Calculations on KCoO2 in P4/nmm, No. 129 (+1% (001) biaxial strain) with DFT-r2SCAN (remark: not the ground state) yield a magnetic moment per atom of 1.0 μ_B/atom.
Calculations on PdNi5 in Cmmm, No. 65 with DFT-PBEsol yield a magnetic moment per atom of 0.6 μ_B/atom.
With DFT-PBEsol, we obtain for Mn4Rh4BiSb3 in P-43m, No. 215 a magnetic moment per atom of 1.1 μ_B/atom.
With TM, we obtain for NbRhCo4 in F-43m, No. 216 a magnetic moment per atom of 1.0 μ_B/atom.
With r2SCAN+rVV10, we obtain for Hf5Cr in P4/mmm, No. 123 a magnetic moment per atom of 0.4 μ_B/atom.
With rVV10, we obtain for VF2Cl2 in P2/c, No. 13 (under 3 GPa pressure) a magnetic moment per atom of 0.2 μ_B/atom.
Calculations on Zn3CoN in P4/mmm, No. 123 with DFT-PBEsol yield a magnetic moment per atom of 0.1 μ_B/atom.
Calculations on W3Mn in Cmmm, No. 65 with HSE03 yield a magnetic moment per atom of 0.8 μ_B/atom.